Computed values

crystal  symmetry  case  method  result
Sc3N  P-3m1  (10-10) surface  r2SCAN  surface energy 1.46 J/m²
BiZn2RhO5  Cmmm  -  r2SCAN+rVV10  formation energy -1.28 eV per atom
Sr2Bi3RuO12  C2/m  -  r2SCAN  density 6.52 g/cm³; energy above competing phases 23 meV/atom; cohesive energy 4.35 eV/atom
MnBi  P4/mmm  -  r2SCAN  magnetisation μ0M in r2SCAN 0.00 T